First-principles data

[scalar-relativistic r2SCAN] He + Cl system (two neutral atoms in free space), spin treatment: unrestricted, state: lowest found: number of spin-up minus spin-down electrons with the atoms 2 Å apart = 1, number of spin-up minus spin-down electrons with the atoms 2.2 Å apart = 1, number of spin-up minus spin-down electrons with the atoms 2.4 Å apart = 1, number of spin-up minus spin-down electrons with the atoms 2.6 Å apart = 1
[scalar-relativistic r2SCAN] S + Cd system (two neutral atoms in free space), spin treatment: unrestricted, state: lowest found: number of spin-up minus spin-down electrons with the atoms 0.25 Å apart = 0.00, number of spin-up minus spin-down electrons with the atoms 0.3 Å apart = 2, number of spin-up minus spin-down electrons with the atoms 0.35 Å apart = 2, number of spin-up minus spin-down electrons with the atoms 0.4 Å apart = 2, number of spin-up minus spin-down electrons with the atoms 0.45 Å apart = 0.00, number of spin-up minus spin-down electrons with the atoms 0.5 Å apart = 0.00
[scalar-relativistic r2SCAN] Si + Rb system (two neutral atoms in free space), spin treatment: unrestricted, state: lowest found: number of spin-up minus spin-down electrons with the atoms 1.1 Å apart = 1, number of spin-up minus spin-down electrons with the atoms 1.2 Å apart = 1, number of spin-up minus spin-down electrons with the atoms 1.3 Å apart = 1, number of spin-up minus spin-down electrons with the atoms 1.4 Å apart = 1, number of spin-up minus spin-down electrons with the atoms 1.5 Å apart = 1, number of spin-up minus spin-down electrons with the atoms 1.6 Å apart = 1
[scalar-relativistic LDA] Br + Ru system (two neutral atoms in free space), spin treatment: unrestricted, state: lowest found (remark: unlike r2SCAN's): number of spin-up minus spin-down electrons with the atoms 1.2 Å apart = 1, number of spin-up minus spin-down electrons with the atoms 1.5 Å apart = 1
[scalar-relativistic Hartree-Fock] an isolated pair of neutral Mg and Au atoms, lowest electronic state found, spin-unrestricted (remark: unlike r2SCAN's): number of spin-up minus spin-down electrons with the atoms 0.25 Å apart = 3, number of spin-up minus spin-down electrons with the atoms 0.4 Å apart = 3
[scalar-relativistic LDA] V + Bi system (two neutral atoms in free space), spin treatment: unrestricted, state: lowest found (remark: unlike r2SCAN's): number of spin-up minus spin-down electrons with the atoms 0.3 Å apart = 0.00, number of spin-up minus spin-down electrons with the atoms 1.2 Å apart = 2, number of spin-up minus spin-down electrons with the atoms 1.4 Å apart = 2
[scalar-relativistic Hartree-Fock] Ni + Ag system (two neutral atoms in free space), spin treatment: unrestricted, state: lowest found (remark: unlike r2SCAN's): number of spin-up minus spin-down electrons with the atoms 0.45 Å apart = 3, number of spin-up minus spin-down electrons with the atoms 1.3 Å apart = 3, number of spin-up minus spin-down electrons with the atoms 1.4 Å apart = 3, number of spin-up minus spin-down electrons with the atoms 1.5 Å apart = 3, number of spin-up minus spin-down electrons with the atoms 1.6 Å apart = 3, number of spin-up minus spin-down electrons with the atoms 1.8 Å apart = 3
[scalar-relativistic LDA] B + K system (two neutral atoms in free space), spin treatment: unrestricted, state: lowest found (remark: unlike r2SCAN's): number of spin-up minus spin-down electrons with the atoms 0.1 Å apart = 2, number of spin-up minus spin-down electrons with the atoms 0.2 Å apart = 0.00
[scalar-relativistic PBE0] Ag + Cs system (two neutral atoms in free space), spin treatment: unrestricted, state: lowest found (remark: unlike r2SCAN's): number of spin-up minus spin-down electrons with the atoms 0.6 Å apart = 4
[scalar-relativistic r2SCAN] Be + Au system (two neutral atoms in free space), spin treatment: unrestricted, state: lowest found: number of spin-up minus spin-down electrons with the atoms 1 Å apart = 1, number of spin-up minus spin-down electrons with the atoms 1.1 Å apart = 1, number of spin-up minus spin-down electrons with the atoms 1.2 Å apart = 1, number of spin-up minus spin-down electrons with the atoms 1.3 Å apart = 1, number of spin-up minus spin-down electrons with the atoms 1.4 Å apart = 1, number of spin-up minus spin-down electrons with the atoms 1.5 Å apart = 1
[scalar-relativistic LDA] Ge + Bi system (two neutral atoms in free space), spin treatment: unrestricted, state: lowest found (remark: unlike r2SCAN's): number of spin-up minus spin-down electrons with the atoms 0.6 Å apart = 1
[scalar-relativistic MP2] Al + Hf system (two neutral atoms in free space), spin treatment: unrestricted, state: lowest found (remark: unlike r2SCAN's): number of spin-up minus spin-down electrons with the atoms 0.6 Å apart = 1, number of spin-up minus spin-down electrons with the atoms 1.1 Å apart = 1
[scalar-relativistic r2SCAN] Ag + Os system (two neutral atoms in free space), spin treatment: unrestricted, state: lowest found (remark: spin-contaminated, so the true ground state's may differ): number of spin-up minus spin-down electrons with the atoms 0.6 Å apart = 1
[scalar-relativistic LDA] I + W system (two neutral atoms in free space), spin treatment: unrestricted, state: lowest found (remark: unlike r2SCAN's): number of spin-up minus spin-down electrons with the atoms 0.5 Å apart = 3, number of spin-up minus spin-down electrons with the atoms 1.8 Å apart = 3, number of spin-up minus spin-down electrons with the atoms 2 Å apart = 3
[scalar-relativistic r2SCAN] an isolated pair of neutral Cl and Mo atoms, lowest electronic state found, spin-unrestricted: number of spin-up minus spin-down electrons with the atoms 2 Å apart = 5
[scalar-relativistic ωB97M-V] Te + Tl system (two neutral atoms in free space), spin treatment: unrestricted, state: lowest found (remark: unlike r2SCAN's): number of spin-up minus spin-down electrons with the atoms 0.6 Å apart = 3
[scalar-relativistic ωB97M-V] an isolated pair of neutral Rb and W atoms, lowest electronic state found, spin-unrestricted (remark: unlike r2SCAN's): number of spin-up minus spin-down electrons with the atoms 0.35 Å apart = 1, number of spin-up minus spin-down electrons with the atoms 1.8 Å apart = 3
[scalar-relativistic r2SCAN] C + K system (two neutral atoms in free space), spin treatment: unrestricted, state: lowest found: number of spin-up minus spin-down electrons with the atoms 1.4 Å apart = 1, number of spin-up minus spin-down electrons with the atoms 1.5 Å apart = 1, number of spin-up minus spin-down electrons with the atoms 1.6 Å apart = 1, number of spin-up minus spin-down electrons with the atoms 1.8 Å apart = 3, number of spin-up minus spin-down electrons with the atoms 2 Å apart = 3, number of spin-up minus spin-down electrons with the atoms 2.2 Å apart = 3
[scalar-relativistic r2SCAN] an isolated pair of neutral Ni and Pb atoms, lowest electronic state found, spin-unrestricted: number of spin-up minus spin-down electrons with the atoms 0.35 Å apart = 4, number of spin-up minus spin-down electrons with the atoms 0.4 Å apart = 2, number of spin-up minus spin-down electrons with the atoms 0.45 Å apart = 2, number of spin-up minus spin-down electrons with the atoms 0.5 Å apart = 2, number of spin-up minus spin-down electrons with the atoms 0.6 Å apart = 2, number of spin-up minus spin-down electrons with the atoms 0.7 Å apart = 2
[scalar-relativistic r2SCAN] B + Pb system (two neutral atoms in free space), spin treatment: unrestricted, state: lowest found: number of spin-up minus spin-down electrons with the atoms 1.1 Å apart = 1, number of spin-up minus spin-down electrons with the atoms 1.2 Å apart = 1, number of spin-up minus spin-down electrons with the atoms 1.3 Å apart = 1, number of spin-up minus spin-down electrons with the atoms 1.4 Å apart = 1, number of spin-up minus spin-down electrons with the atoms 1.5 Å apart = 1, number of spin-up minus spin-down electrons with the atoms 1.6 Å apart = 1
[scalar-relativistic r2SCAN] He + Al system (two neutral atoms in free space), spin treatment: unrestricted, state: lowest found: number of spin-up minus spin-down electrons with the atoms 0.25 Å apart = 3, number of spin-up minus spin-down electrons with the atoms 0.3 Å apart = 3, number of spin-up minus spin-down electrons with the atoms 0.35 Å apart = 3, number of spin-up minus spin-down electrons with the atoms 0.4 Å apart = 3, number of spin-up minus spin-down electrons with the atoms 0.45 Å apart = 1, number of spin-up minus spin-down electrons with the atoms 0.5 Å apart = 1
[scalar-relativistic r2SCAN] Ne + Pb system (two neutral atoms in free space), spin treatment: unrestricted, state: lowest found: number of spin-up minus spin-down electrons with the atoms 0.6 Å apart = 0.00, number of spin-up minus spin-down electrons with the atoms 0.7 Å apart = 0.00, number of spin-up minus spin-down electrons with the atoms 0.8 Å apart = 0.00, number of spin-up minus spin-down electrons with the atoms 0.9 Å apart = 2, number of spin-up minus spin-down electrons with the atoms 1 Å apart = 2, number of spin-up minus spin-down electrons with the atoms 1.1 Å apart = 2
[scalar-relativistic r2SCAN] an isolated pair of neutral Br and Bi atoms, lowest electronic state found, spin-unrestricted: number of spin-up minus spin-down electrons with the atoms 2.4 Å apart = 2
[scalar-relativistic ωB97M-V] an isolated pair of neutral Ar and Hf atoms, lowest electronic state found, spin-unrestricted (remark: unlike r2SCAN's): number of spin-up minus spin-down electrons with the atoms 0.4 Å apart = 0.00, number of spin-up minus spin-down electrons with the atoms 1 Å apart = 0.00, number of spin-up minus spin-down electrons with the atoms 1.1 Å apart = 2, number of spin-up minus spin-down electrons with the atoms 1.2 Å apart = 2, number of spin-up minus spin-down electrons with the atoms 1.3 Å apart = 2, number of spin-up minus spin-down electrons with the atoms 1.4 Å apart = 2
[scalar-relativistic LDA] Sc + Rh system (two neutral atoms in free space), spin treatment: unrestricted, state: lowest found (remark: unlike r2SCAN's): number of spin-up minus spin-down electrons with the atoms 0.45 Å apart = 2, number of spin-up minus spin-down electrons with the atoms 0.5 Å apart = 2
[scalar-relativistic r2SCAN] Ge + Re system (two neutral atoms in free space), spin treatment: unrestricted, state: lowest found: number of spin-up minus spin-down electrons with the atoms 0.8 Å apart = 1, number of spin-up minus spin-down electrons with the atoms 0.9 Å apart = 1, number of spin-up minus spin-down electrons with the atoms 1 Å apart = 1, number of spin-up minus spin-down electrons with the atoms 1.1 Å apart = 1, number of spin-up minus spin-down electrons with the atoms 1.2 Å apart = 1, number of spin-up minus spin-down electrons with the atoms 1.3 Å apart = 3
[scalar-relativistic MP2] He + Zn system (two neutral atoms in free space), spin treatment: unrestricted, state: lowest found (remark: unlike r2SCAN's): number of spin-up minus spin-down electrons with the atoms 0.5 Å apart = 0.00
[scalar-relativistic MP2] Ba + Pt system (two neutral atoms in free space), spin treatment: unrestricted, state: lowest found (remark: unlike r2SCAN's): number of spin-up minus spin-down electrons with the atoms 0.5 Å apart = 0.00
[scalar-relativistic MP2] B + Mg system (two neutral atoms in free space), spin treatment: unrestricted, state: lowest found (remark: unlike r2SCAN's): number of spin-up minus spin-down electrons with the atoms 0.25 Å apart = 1
[scalar-relativistic Hartree-Fock] an isolated pair of neutral Ag and W atoms, lowest electronic state found, spin-unrestricted (remark: unlike r2SCAN's): number of spin-up minus spin-down electrons with the atoms 1.2 Å apart = 5, number of spin-up minus spin-down electrons with the atoms 1.3 Å apart = 5
[scalar-relativistic CCSD(T)] an isolated pair of neutral He and Nb atoms, lowest electronic state found, spin-unrestricted (remark: unlike r2SCAN's): number of spin-up minus spin-down electrons with the atoms 0.5 Å apart = 1, number of spin-up minus spin-down electrons with the atoms 0.6 Å apart = 1, number of spin-up minus spin-down electrons with the atoms 0.7 Å apart = 1, number of spin-up minus spin-down electrons with the atoms 0.8 Å apart = 1, number of spin-up minus spin-down electrons with the atoms 0.9 Å apart = 1, number of spin-up minus spin-down electrons with the atoms 1 Å apart = 3
[scalar-relativistic CCSD(T)] Y + Ba system (two neutral atoms in free space), spin treatment: unrestricted, state: lowest found (remark: unlike r2SCAN's): number of spin-up minus spin-down electrons with the atoms 0.7 Å apart = 1, number of spin-up minus spin-down electrons with the atoms 1.5 Å apart = 3, number of spin-up minus spin-down electrons with the atoms 2.6 Å apart = 1